r²SCAN run on oxygen interstitial near the heterointerface of an amorphous HfO₂ film on amorphous InGa₃Zn₂O₈, depth 0.7 Å in a-HfO₂ from interface 1, 2 O bonds at charge +2, 2 Hf + 2 Zn bonds at charge -2, Fermi level at the a-InGa₃Zn₂O₈ valence-band maximum, referenced to O₂ molecules (remark: one site in one model; not converged with the cell's size; not checked against measurements) finished: E_f (q = +2) = -0.15 eV, E_f (q = +1) = 0.15 eV
DD-PBE0 run on substitutional F at the O site in a-InGaZnO with In:Ga:Zn = 3:2:1, Fermi level at E_c, reference states 1/2 F₂ and 1/2 O₂, first shell of the O site before defect formation: Ga 1.91 Å, In 2.17 Å, In 2.21 Å, Zn 2.24 Å (remark: a learned potential made the glass; not checked against measurements; one site in one model; includes a lasting rearrangement of the glass) finished: E_f (q = +1) = -0.87 eV
optB88-vdW//rev-vdW-DF2 run on atomic O on Ir(100) (remark: the same calculation in rev-vdW-DF2 missed its lab check) finished: formation energy relative to H₂O(g) and H₂(g) = 0.24 eV
rev-vdW-DF2 run on Al(CH3)2 adsorbed on Al-terminated RuAl(100) precovered with 13.0 F per nm², 1.07 nm² cell (remark: this method missed its lab check on clean surfaces; the surface itself rearranges) finished: E_form (ref. Al(s), CH₄(g), H₂(g)) = -1.09 eV
RPBE//rev-vdW-DF2 run on carbon adatom on the (110) face of molybdenum with a pre-existing adlayer of 2.3 2,4-pentanedionate ligands per nm², 1.75 nm² cell, acac: acetylacetonate (remark: the same calculation in rev-vdW-DF2 missed its lab check on clean surfaces; the layer has a lower arrangement that the search missed) finished: formation energy relative to CH₄(g) and H₂(g) = 1.18 eV
HSE run on O_i near the interfaces of the Hf₀.₅Zr₀.₅O₂/SiO₂/Si(001) stack, 0.6 Å into the Si from interface 1, the upper (001) face of Si against SiO2, bonded to 2 Si at charge 0, Fermi level at the VBM of Si, against O2 molecules (remark: one site in one model; the defect moves or rebonds away from this site; not converged with the cell's size; not checked against measurements) finished: E_f (q = 0) = -4.43 eV
r²SCAN+rVV10//rev-vdW-DF2 run on AlCl₄ adsorbed on Al-terminated D023-ZrAl₃(110) (remark: the same calculation in rev-vdW-DF2 missed its lab check) finished: E_form (ref. Al(s), HCl(g), H₂(g)) = -6.88 eV
RPBE//rev-vdW-DF2 run on HCOO on Ru(0001) at an initial Cp coverage of 1.3 nm⁻², supercell area of 1.59 nm² (remark: the same calculation in rev-vdW-DF2 missed its lab check on clean surfaces) finished: formation energy E_f with respect to gaseous H₂O, CH₄ and H₂ = 1.52 eV
r²SCAN run on Ga_As near the interface of pseudomorphic Al₀.₂₅Ga₀.₇₅As on GaAs(001), 0.9 Å into the GaAs from interface 1, at a site bonded to 4 Ga, Fermi level at the VBM of GaAs, against α-Ga and grey As (remark: one site in one model; not converged with the cell's size; not checked against measurements) finished: E_f (q = +1) = 2.54 eV, E_f (q = 0) = 2.41 eV, E_f (q = -1) = 2.59 eV
r²SCAN+rVV10//rev-vdW-DF2 run on BCl2 adsorbed on Rh(100) (remark: the same calculation in rev-vdW-DF2 missed its lab check; some starts fell apart, so it may be short-lived) finished: formation energy E_f with respect to gaseous HCl, BH₃ and H₂ = -3.77 eV
HSE run on N on O's site near the interface of SiO2 on the polar faces of GaN, 1.3 Å into the amorphous SiO2 from interface 1, the Ga face, (0001), of GaN against SiO2, at a site bonded to 1 Ga + 1 Si, Fermi level at the VBM of GaN, against N2 molecules and O2 molecules (remark: one site in one model; not checked against measurements) finished: E_f (q = +1) = 4.08 eV, E_f (q = 0) = 5.06 eV, E_f (q = -1) = 7.11 eV
rev-vdW-DF2 run on atomic H adsorbate on Al-terminated Al₃Ta(110) with a preadsorbed H density of 17.2 per nm², supercell area of 1.4 nm² (remark: this method missed its lab check on clean surfaces; the surface itself rearranges; the search may have missed a lower arrangement of the layer; may include a further rebuilding of the surface) finished: energy of formation from H₂(g) = -0.20 eV, adsorption energy penalty vs. the clean surface (positive = weaker binding) = -0.26 eV